Computed values

* tetragonal Sc5SbTe4(0 0 1) surface (I4/m): r2SCAN surface formation energy 0.44 J/m²